{"compound": "reaction C2H5F(g) → CH3CHF(g) + H(g)", "system": "parent molecule: fluoroethane", "method": "CCSD(T)//ωB97X-D3(BJ)", "remark": "not checked against measurements", "BDE at 0 K [eV]": 4.21}
{"compound": "CH3NCH(ads) → CH2NCH(ads) + H(ads) on NiSi(010) (Ni/Si termination, b < a < c)", "method": "r2SCAN+rVV10//rev-vdW-DF2", "remark": "not checked against measurements", "reaction energy with each species adsorbed separately [eV]": -0.08}
{"compound": "amorphous mixed oxide of indium, gallium and zinc in the atomic proportions 1:1:4", "system": "Ga atom (bonded to 4 O; 2.35 Å from the defect) at interstitial H (charge -1; as H on metal; nearest metals In at 1.8 Å, Ga at 2.4 Å, Zn at 2.6 Å, Zn at 2.7 Å and Ga at 3.3 Å)", "method": "LAK on r2SCAN geometries", "remark": "such values missed their lab check; a learned potential made the glass; usually not the lowest form at this charge", "⁷¹Ga quadrupole coupling constant (C_Q) [MHz]": -25.4}
{"compound": "O-vacancy defect near the interface between Al2O3 and GaN(0001)", "system": "amorphous Al2O3 on GaN(000-1) (N face), interface no. 2, 1.1 Å from the interface into the Al2O3, site with 3 Al nearest neighbours", "method": "HISS", "remark": "one site in one model; one charge is only metastable; the glass itself may hold the carrier; the defect moves or rebonds away from this site; not converged with the cell's size; the same calculation in HSE06 missed its lab check", "E(-1/-2) − EV, with EV of GaN [eV]": 4.61}